Computed values

DFT-r2SCAN predicts that Zr$_{2}$NiSi (space group P2$_{1}$/m) has a volume-normalised absorption cross-section of a small spherical particle in water over 400–700 nm of 18 μm²/μm³ and a volume-normalised absorption cross-section of a small spherical particle in water over 700–1350 nm of 6.3 μm²/μm³.
DFT-HSE06 predicts that strontium metasilicate (space group Pm$\bar{3}$m) has a calculated direct band gap of 5.42 eV and a calculated band-gap energy (incl. SOC) of 4.73 eV.
DFT-r2SCAN gives CaAu2Zn3 (space group P6/mmm) a mean Bader atomic volume of calcium of 14.1 Å^3, a mean Bader atomic volume of gold of 23.3 Å^3 and a mean Bader atomic volume of zinc of 16.4 Å^3.
r2SCAN+U predicts that CsInNpBr$_{6}$ (space group P312) has a mean Bader atomic volume of cesium of 41.2 Å^3, a mean Bader atomic volume of indium of 32.0 Å^3, a mean Bader atomic volume of neptunium of 19.8 Å^3 and a mean Bader atomic volume of bromine of 43.2 Å^3.
DFT-r2SCAN gives ErCuGe (space group P6$_{3}$mc) a volume-normalised absorption cross-section of a small spherical particle in water over 400–700 nm of 15 μm²/μm³ and a volume-normalised absorption cross-section of a small spherical particle in water over 700–1350 nm of 2.0 μm²/μm³.
DFT-HSE06 predicts that C5H6OS2 (space group P21/c) has a calculated bandgap energy of 4.19 eV.
DFT-r2SCAN gives Ca$_{2}$Ni$_{4}$Sb$_{3}$As (space group P$\bar{4}$m2) a CIELAB lightness L* of 70, a CIELAB red-green coordinate a* of 6, a b* value of 8 and a CIELAB chroma C* of 10.
DFT-r2SCAN gives CrRh$_{5}$Pd$_{2}$ (space group I4/mmm) a density of states at the Fermi level of 1.05 per eV per atom.
DFT-r2SCAN predicts that Ba$_{2}$CdRuO$_{6}$ (space group C2/m) has a mean atoms-in-molecules (AIM) charge on Ba of 1.61 e, a mean atoms-in-molecules (AIM) charge on Cd of 1.37 e, a mean atoms-in-molecules (AIM) charge on Ru of 2.24 e and a mean atoms-in-molecules (AIM) charge on O of -1.14 e.
DFT-r2SCAN gives Zr$_{4}$AlGe (space group I422) a volume of 20.5 Å^3/atom.
DFT-r2SCAN gives Y$_{2}$Ag$_{2}$SeS$_{3}$ (space group Cm) an electron m* at 13° relative to the c axis of 0.34 m₀, an electron effective mass at 13° from the normal to the bc plane of 0.45 m₀ and an effective electron mass in the b direction of 0.88 m₀.
DFT-r2SCAN gives KLu(SeO$_{4}$)$_{2}$ (space group R$\bar{3}$) a conduction-band effective mass parallel to the ab plane of 0.57 m₀ and an effective electron mass in the c direction of 0.63 m₀.